DFT results

1. NbSb4V [Cm]: PBEsol+DMFT highest long-lived on-site d-electron moment in the paramagnetic (PM) phase 0.197 μ_B, instantaneous d-shell moment (maximum over sites) 1.964 μ_B, m*/m_band 1.207